First-principles data

PBEsol + transition-state theory with r2SCAN vibrations gives ScSi (Cmcm) (Sc-rich by 0.2 at.%) (remark: the same calculation in r2SCAN missed its lab check on diffusion in compounds; a lower path may exist) a local Arrhenius slope at 300 °C, as an activation energy, of the net-transport (not tracer) diffusivity of Sc in the b direction of 3.68 eV, a lg D of Sc parallel to b at 100 °C, mass-transport diffusivity rather than tracer diffusivity, D in cm² s⁻¹ of -51.9, a lg D of Sc parallel to b at 300 °C, mass-transport diffusivity rather than tracer diffusivity, D in cm² s⁻¹ of -34.6 and a lg D of Sc parallel to b at 400 °C, mass-transport diffusivity rather than tracer diffusivity, D in cm² s⁻¹ of -29.8.
RPBE + transition-state theory with r2SCAN vibrations predicts that Al3Sc (Pm-3m) (stoichiometric composition) (remark: the same calculation in r2SCAN missed its lab check on diffusion in compounds; a lower path may exist) has a diffusion activation energy Q of Sc for net transport, not tracer diffusion, at 300 °C of 3.58 eV, a log₁₀(D / cm² s⁻¹) for net Sc transport at 100 °C (non-tracer) of -47.6, a log₁₀(D / cm² s⁻¹) for net Sc transport at 300 °C (non-tracer) of -30.7 and a log₁₀(D / cm² s⁻¹) for net Sc transport at 400 °C (non-tracer) of -26.1.